[HISS] interstitial H in non-crystalline In-Si oxide of metal ratio In:Si = 14:1, 152-atom model no. 3 (remark: a learned potential made the glass; the activation energy is too high, to judge by measurements on In-Ga-Zn oxides): long-range migration barrier from the deepest site (charge +1) = 1.42 eV